First-principles data

At the rev-vdW-DF2 with spin-orbit coupling level, a vdW heterobilayer (top layer PtSe₂, bottom layer SnS₂, 0° twist, AbC AbC stacking) (bottom-up stacking notation, uppercase anions, strained into a commensurate 1×1 cell) (remark: not checked against measurements) shows a VBM energy at 0.31 of the way from Γ to K, with the vacuum level above the slab set to zero of -5.632 eV, a contribution of layer 1 from the bottom to the valence band maximum of 13 %, a contribution of layer 2 from the bottom to the valence band maximum of 87 %, a CBM energy at the M point referenced to the top-surface vacuum level of -5.439 eV, a layer-resolved CBM weight (layer 1, numbered bottom to top) of 91 % and a layer-resolved CBM weight (layer 2, numbered bottom to top) of 9 %. According to optB86b-vdW, a 180°-twisted HfSe₂ bilayer with AbC AcB stacking (+2% in-plane biaxial strain, sites labeled bottom to top, uppercase for anions and lowercase for cations) (remark: not checked against measurements) has a VBM relative to the vacuum level above of -5.740 eV and a conduction band edge with respect to the vacuum level above the slab of -5.084 eV.